Simulation summary

Formula; Space group; Case; Theory; Remark; Result
gas-phase protolysis Cu(Me-amd) + HCOOH → Cu(HCOO) + HMe-amd; -; HMe-amd: N,N'-dimethylacetamidine, Me-amd: N,N'-dimethylacetamidinate; ωB97M-V//ωB97X-D3(BJ); this method missed its lab check on transition metals' reaction enthalpies; "reaction enthalpy ΔHr (298 K) -36.3 kJ/mol; reaction free energy ΔG at 100 °C and 1 bar -37.7 kJ/mol; reaction free energy ΔG at 200 °C and 1 bar -38.5 kJ/mol; reaction free energy ΔG at 300 °C and 1 bar -39.3 kJ/mol; reaction free energy ΔG at 400 °C and 1 bar -40.2 kJ/mol"
monoclinic HfO2; -; substitutional N on the O site, charge 0, spin 1/2, on the O site with 3 Hf at a mean 2.08 Å, about C1 symmetry, nucleus: O with 3 Hf at 2.03 to 2.15 Å, 2.78 Å from the atom with the most spin; HSE06; this charge is never the stable one; p-orbital spin population in the atom's PAW sphere 0.027 electrons
Mo(C6H6)2 adsorbed on bare θ-TaN(0001), ending in Ta; -; coverage 1.12 per nm², intact; rev-vdW-DF2; "the same calculation in r2SCAN+rVV10 missed its lab check; partly dissociated, with a bond stretched by over 18%; the surface is metastable, as it has a lower form"; E_ads (negative for stable adsorption) -4.33 eV
borosilicate glass (Si30B8O72 model, Si:B = 15:4); -; reaction Si-O + H2O → Si-OH + H-O of one molecule with one Si-O bond, at one 1.63 Å bond picked as typical, with the attacked Si bonded to 4 O, and the leaving O to 2 Si at an angle of 124° to the bond; transition-state theory on r2SCAN+rVV10; "not checked against measurements; the glass is a bond-switching model; may be several orders of magnitude too high; a higher saddle may lie on the way; no tunnelling or back reaction"; "intrinsic rate constant at 25 °C with the molecule in place at the bond (log10 of the value in s⁻¹) -18.7; reaction rate per bond at 25 °C in equilibrium with a gas reservoir at 1 bar (log10 of the value in s⁻¹) -18.7"
Ru(0001) with a quarter monolayer of atomic oxygen adsorbed at hcp hollows in a (2×2) arrangement; -; "C atom (bonded to 3 H and N; one of 3 alike) of intact adsorbed NMe3, coverage 0.99 per nm²"; r2SCAN on r2SCAN+rVV10 geometries; -; "Bader effective charge of carbon in the ground state 0.25 e; Bader atomic charge q(C) in the core-hole final state, hole charge counted -0.81 e; Bader electron gain ΔN of the adsorbate in response to core ionization (overestimates the transferred charge) 0.30"
single Ti atom adsorbed on bare Si(100) in the p(2×2) asymmetric-dimer reconstruction; -; unreacted with the surface; r2SCAN+rVV10; this method missed its lab check; atomic binding energy to the surface, referenced to the atom in vacuum (positive if bound) 5.09 eV
the gas-phase dissociative ionization e⁻ + InMeI → InI⁺ + CH3 + 2 e⁻; -; -; CCSD(T)//ωB97X-D3(BJ); not checked against measurements; thermodynamic threshold (T = 0 K) 9.39 eV
electron-impact dissociative attachment of CdI2 gas forming CdI and I⁻; -; -; B2GP-PLYP-D3(BJ)//ωB97X-D3(BJ); not checked against measurements; thermodynamic threshold (T = 0 K) -0.06 eV
electron-induced dipolar dissociation of gaseous CHF2CHF2 into H⁻ and CHF2CF2⁺; -; parent molecule: 1,1,2,2-tetrafluoroethane; PBE0-D3(BJ)//ωB97X-D3(BJ); not checked against measurements; thermodynamic threshold (T = 0 K) 12.55 eV
α-cristobalite SiO2(101) with 4.9 single silanols per nm²; -; Mg atom (bonded to 10 C, and to O of the surface) of intact adsorbed Mg(EtCp)2, coverage 0.61 per nm²; r2SCAN+rVV10; -; "shortest Mg-C bond distance 2.35 Å; largest bonded Mg–C distance 2.48 Å; Mg–O(surf) bond length 2.22 Å; height h above the top non-H atom of the adsorbate-free slab 2.0 Å"
the coincidence interface of tetragonal MoSi2(110) with TiN(001); -; matched at 6:12 surface cells, rotated by 1.7°, TiN strained by 2.7% and -3.8%; RPBE; "the same calculation in r2SCAN missed its lab check; an idealized interface; the partner is strained, as a thick film wouldn't be"; adhesion energy 0.73 J m⁻²
a-InGaO (In:Ga = 3:1); -; O atom (bonded to 2 In and 2 Ga at 1.91 to 2.27 Å), defect-free, quenched sample 1; HSE06 on r2SCAN geometries; "such values missed their lab check; a learned potential made the glass"; ¹⁷O NMR quadrupolar coupling parameter C_Q -2.26 MHz
CH2N(a) → HCN(a) + H(a) on the Si-terminated (10-12) face of TaSi2; -; -; optB88-vdW//rev-vdW-DF2; "not checked against measurements; the surface itself rearranges"; reaction energy E_rxn, non-interacting separate adsorbates 0.33 eV
non-crystalline Si3N4 with 4.3 surface NH2 and 4.3 surface NH per square nanometer; -; reaction benzaldehyde → C7H6O* (in which the surface's Si-N bond parts), 1.16 nm² cell, gas at 10 Pa; transition-state theory on ωB97M-V//r2SCAN+rVV10; "r2SCAN+rVV10 missed its lab check on sticking probabilities; its edge-sharing tetrahedra may be unusually reactive; one patch of a glass that a learned potential made; the product can fall back, so it assumes a further step that takes 1 s; the slab has a lower form"; "log10 of the net turnover frequency in s⁻¹ at 150 °C, neglecting competing reactions -7.4; log10 of the net turnover frequency in s⁻¹ at 250 °C, neglecting competing reactions -6.4; log10 of the net turnover frequency in s⁻¹ at 350 °C, neglecting competing reactions -5.7; log10 of the net turnover frequency in s⁻¹ at 450 °C, neglecting competing reactions -6.2"
decomposition of surface-bound SiHF to surface-bound SiF and hydrogen adatom on Mo(321); -; -; RPBE//rev-vdW-DF2; -; activation energy from the adsorbed reactant 0.01 eV
the aqueous cleavage of the Si-B bond of SiH2(OH)-BH3⁻ (a cluster model of boron-doped silicon) by HF; -; 3 further explicit waters, etchant at 1 mol/L, direct path with no adduct; ωB97M-V/SMD//B3LYP-D4; "this method missed its lab check; no saddle was found, so a constrained structure stands in for it"; electronic energy of the second transition state relative to the separated reactants (Si-F forms and Si-B breaks) -10.2 kJ/mol
gas-phase dissociative electron attachment e⁻ + Ti(NH2)2(NMe2) → Ti(NH2)2⁻ + NMe2; -; -; PBE0-D3(BJ)//ωB97X-D3(BJ); not checked against measurements; thermodynamic threshold (T = 0 K) 3.17 eV
a shorted capacitor of wurtzite Al0.67Sc0.33N (0001) between Ti-ended TiN(111) electrodes; -; 8 cation planes thick, ordered alloy with zigzag chains of the rarer cation, rock-salt TiN strained to fit the film, abrupt single-domain model, with 1 N added for each outermost cation at its top interface, polarized toward the top interface; RPBE on r2SCAN+rVV10 geometries; "not checked against measurements; the electrode is strained by up to 5.6%; includes any change in the interface's reconstruction"; excess-N formation energy E_f relative to the stoichiometric interface (μN from N2 at 0 K, uncorrected) -1.88 eV per N added
gas-phase reaction Si(OCH3)3(CH2CH2CH3) + Si(O)(OSiH3)2 → Si(OCH3)(OSiH3)2(OSi(OCH3)2(CH2CH2CH3)); -; "second reactant: a molecular model of a silanone, which is an Si=O; surface modeled: silica"; ωB97M-V//ωB97X-D3(BJ); not checked against measurements; "reaction enthalpy ΔHr (298 K) -339.1 kJ/mol; reaction free energy ΔG at 100 °C and 1 bar -262.5 kJ/mol; reaction free energy ΔG at 200 °C and 1 bar -241.5 kJ/mol; reaction free energy ΔG at 300 °C and 1 bar -220.6 kJ/mol; reaction free energy ΔG at 400 °C and 1 bar -199.8 kJ/mol"
amorphous Ta2O5 surface with an OH density of 4.7 nm⁻²; -; "H2O adsorbed on a full inhibitor layer of acetic acid (bound by AcOH + OH* → C2H3O2* + H2O; 3.9 per nm²), 1.27 nm² cell"; transition-state theory on ωB97M-V//r2SCAN+rVV10; "r2SCAN+rVV10 missed its lab check on layers' densities and losses; includes a rearrangement of the surface; one patch of a glass that a learned potential made; the reference surface relaxed to a lower form; the slab has a lower form"; "Arrhenius activation energy of molecular desorption at 250 °C 0.95 eV; log10(k_des/s⁻¹) for molecular desorption at 150 °C 6.0; log10(k_des/s⁻¹) for molecular desorption at 250 °C 8.1; log10(k_des/s⁻¹) for molecular desorption at 350 °C 9.6; log10(k_des/s⁻¹) for molecular desorption at 450 °C 10.6"
buckhornite (Pb2BiAuTe2S3); -; r2SCAN structure, axes a < c < b; r²SCAN; without dispersion, so weakly bound layers or chains may lie too far apart; ballistic conductance per unit area across the (111) plane 0.104 ×10¹⁵ S/m²
hexagonal InN; P63mc; (10-10) IDB*, under 3% tensile strain along the plane's normal, counting the work against that constant stress, repeated every 32 Å; TASK on r2SCAN geometries; "not checked against measurements; a shift away from the gap comes only from the repetition"; "theoretical band gap reduction -0.011 eV; valence band maximum relative to that of the perfect crystal 0.003 eV; conduction-band-edge shift with respect to the defect-free crystal, ΔE_CBM 0.014 eV"
dissociation of adsorbed W(CH2) into adsorbed W and adsorbed CH2 on the Si-terminated (112) surface of tetragonal WSi2; -; -; r2SCAN+rVV10//rev-vdW-DF2; the same calculation in rev-vdW-DF2 missed its lab check; activation energy from the adsorbed reactant 1.50 eV
a 6-atom Al cluster on monolayer WS2; -; lowest form found, unreacted with the surface; HSE06+D3(BJ)//r2SCAN+rVV10; "the same calculation in r2SCAN+rVV10 missed its lab check; a larger cell may hold a lower, longer shape; the program warned about an electronic state"; energy gain per atom on clustering of isolated adatoms (positive if clustering is favourable) 1.15 eV
Ti–I pair (neutral atoms, isolated); -; lowest electronic state found, relative to the separate atoms; scalar-relativistic Hartree-Fock; not checked against measurements; "energy relative to the separated atoms at R = 0.25 Å 11763.0 eV; energy relative to the separated atoms at R = 0.3 Å 7571.1 eV; energy relative to the separated atoms at R = 0.35 Å 5117.7 eV; energy relative to the separated atoms at R = 0.4 Å 3602.9 eV; energy relative to the separated atoms at R = 0.45 Å 2625.0 eV; energy relative to the separated atoms at R = 0.5 Å 1948.8 eV"
low-density a-InGaZnO4 (ρ = 5.53 g/cm³); -; "In atom (bonded to 6 O; 3.18 Å from the defect) at an O vacancy holding two H (charge 0; as two H on metals; the missing O was bonded to 2 In and 1 Zn; nearest metals In at 2.0 Å, Zn at 2.1 Å, In at 2.1 Å, Zn at 3.6 Å and Zn at 3.6 Å)"; HSE06 on r2SCAN geometries; "such values missed their lab check, which had only other elements; a learned potential made the glass"; C_Q(¹¹⁵In) -170 MHz
the reaction C2H5* → C2H4* + H* on Si-terminated NbSi2(10-12); -; -; harmonic transition-state theory on optB88-vdW//rev-vdW-DF2; "the same calculation in rev-vdW-DF2 missed its lab check on barriers; the barrier may be too low, as DFT didn't follow the whole path"; "log10 kf(200 °C) in s⁻¹ -1.5; log10 kf(300 °C) in s⁻¹ 1.0; log10 kf(400 °C) in s⁻¹ 2.7; log10(k_rev/s⁻¹) at 300 °C, per site at unit coverages 3.1"
thermal ALD of Ni2Si on Ni-terminated δ-Ni2Si(100) (axes b < a < c) from NiCp2, then SiH2Cl2; -; doses: 10 Pa for 2 s then 100 Pa for 10 s, with 5 s purges; a mean-field microkinetic model on r2SCAN+rVV10//rev-vdW-DF2 (worse than guessing on published processes); "this model missed its lab check; the model has no sink for the precursor's carbon, so any that stays limits growth; some by-products' volatility is assumed; self-limited growth, off the film's composition, with solid SiC favoured"; "net Ni deposition per ALD cycle at 200 °C 0.38 atoms/nm²; net Si deposition per ALD cycle at 200 °C 0.76 atoms/nm²; net Ni deposition per ALD cycle at 300 °C 0.31 atoms/nm²; net Si deposition per ALD cycle at 300 °C 0.62 atoms/nm²; net Ni deposition per ALD cycle at 400 °C 0.32 atoms/nm²; net Si deposition per ALD cycle at 400 °C 0.63 atoms/nm²"
bare Cu(111); -; "H2O adsorbed on a full inhibitor layer of iodoethane (bound by EtI → C2H5* + I*; 2.7 per nm²), 1.48 nm² cell, gas at 10 Pa"; transition-state theory on r2SCAN+rVV10; this method missed its lab check on layers' densities and losses; log₁₀ of the equilibrium fractional surface coverage of the undissociated molecule at 250 °C, reactions excluded -10.4
C/CoSi2(110) adlayer system with atomic C on the mixed Co/Si termination; -; 1.21 nm² cell; r2SCAN+rVV10//rev-vdW-DF2; not checked against measurements; "average formation energy per adsorbed species at 0.8 per square nanometre, relative to CH4 and H2 in the gas phase 2.24 eV; average formation energy per adsorbed species at 2.5 per square nanometre, relative to CH4 and H2 in the gas phase 2.35 eV"
outward diffusion of H at the Al-terminated θ-CuAl2(001) surface; -; 1.4 H atoms/nm², from its most stable site up to 2.15 Å deep to that on the surface; rev-vdW-DF2; not checked against measurements; prefactor of the rate constant at 300 °C 1.1e+13 s⁻¹
Me-amd overlayer on the mixed Co/Si-terminated (100) face of CoSi; -; 1.17 nm² cell, Me-amd: N,N'-dimethylacetamidinate; RPBE//rev-vdW-DF2; "not checked against measurements; at best metastable in rev-vdW-DF2; a forced packing, past saturation"; ΔEf per adsorbate at θ = 5.1 nm⁻² (ref. CH4(g), NH3(g), H2(g)) 7.49 eV